DFT results

r²SCAN gives Hf3Zr2Ge3 [P63/mcm] a ħω_p (intraband, unscreened) of 2.89 eV, a minimum unscreened ħω_p over polarizations of 2.48 eV, a lowest plasmon energy of 18.35 eV, a percentage of solar radiation absorbed by an opaque slab of 48 %, a visible transmittance T_vis at a film thickness of 10 nm of 21 % and a spectral extent of optical hyperbolicity of 0.00 eV.

r²SCAN predicts that cubic bismuth gallium oxide (Bi3Ga5O12) [Ia-3d] has a magnitude of C_Q(O) of 3.21 MHz and a highest-frequency O NQR line of 0.928 MHz.